- SrCN₂(01-12) [R-3m] on MgBr₂(0001) [P-3m1]: r2SCAN+rVV10 with HSE06 band edges ΔEv (SrCN₂ relative to MgBr₂) 2.72 eV, ΔEc (SrCN₂ relative to MgBr₂) 1.67 eV
- In₂Ge₂O₇(010) [C2/m] on Mg₄Ta₂O₉(0001) [P-3c1]: r2SCAN+rVV10 with HSE06 band edges ΔEv (In₂Ge₂O₇ relative to Mg₄Ta₂O₉) -0.15 eV, ΔEc (In₂Ge₂O₇ relative to Mg₄Ta₂O₉) -2.16 eV
- ZnSnP₂(101) [I-42d] on ZnSnAs₂(101) [I-42d], coincidence cell 3: r2SCAN+rVV10 with dielectric-dependent hybrid r2SCAN band edges (remark: not checked against measurements) ΔEv (ZnSnP₂ relative to ZnSnAs₂) -0.45 eV, ΔEc (ZnSnP₂ relative to ZnSnAs₂) 0.71 eV
- LiNbO₃(11-20) [R3c] on TiO₂(100) [P4₂/mnm]: r2SCAN+rVV10 with HSE06 band edges ΔEv (LiNbO₃ relative to TiO₂) -1.04 eV, ΔEc (LiNbO₃ relative to TiO₂) 0.62 eV
- SiC(110) [F-43m] on InTaO₄(110) [P2/c]: r2SCAN+rVV10 with HSE06 band edges ΔEv (SiC relative to InTaO₄) 2.51 eV, ΔEc (SiC relative to InTaO₄) -0.62 eV
- ZnTe(110) [F-43m] on YAlO₃(001) [Pnma]: r2SCAN+rVV10 with HSE06 band edges ΔEv (ZnTe relative to YAlO₃) 3.29 eV, ΔEc (ZnTe relative to YAlO₃) -2.03 eV
- ScAlN₂(110) [Pmc2₁] [wurtzite (10-10)] on AlGaAs₂(100) [P-4m2] [zincblende (110)]: r2SCAN+rVV10 with HSE06 band edges ΔEv (ScAlN₂ relative to AlGaAs₂) -1.45 eV, ΔEc (ScAlN₂ relative to AlGaAs₂) 1.01 eV
- AlAs(100) [F-43m] on MgGeP₂(001) [I-42d], coincidence cell 2: HSE06 (remark: not checked against measurements) ΔEv (AlAs relative to MgGeP₂) 0.12 eV, ΔEc (AlAs relative to MgGeP₂) 0.01 eV
- ZnO(11-20) [P6₃mc] on BaO₂(001) [I4/mmm]: r2SCAN+rVV10 with HSE06 band edges ΔEv (ZnO relative to BaO₂) 0.14 eV, ΔEc (ZnO relative to BaO₂) -1.19 eV
- GdNbO₄(110) [C2/c] on SrTe(100) [Fm-3m]: r2SCAN+rVV10 with HSE06 band edges (remark: 4f levels left out) ΔEv (GdNbO₄ relative to SrTe) -2.68 eV, ΔEc (GdNbO₄ relative to SrTe) 0.31 eV
- Cmcm Sr2Ta2O7(010) on F-43m TiCoSb(110): r2SCAN+rVV10 with HSE06 band edges ΔEv (Sr₂Ta₂O₇ relative to TiCoSb) -3.52 eV, ΔEc (Sr₂Ta₂O₇ relative to TiCoSb) -0.56 eV
- LaYO₃(100) [Pnma] on BiOI(001) [P4/nmm]: r2SCAN+rVV10 with HSE06 band edges ΔEv (LaYO₃ relative to BiOI) 0.44 eV